## 3R-TaS2 (space group R3m)
r2SCAN+D3(BJ) results
ΔH_f: -1.26 eV atom⁻¹
experimental value: TaS2 (phase not stated): formation enthalpy = -84.6 kcal/mol (298 K)

## BaTaSbO6 (space group P312), (11-20) surface, 5.4 Å film
DFT-PBEsol results
calculated energy gap: 2.58 eV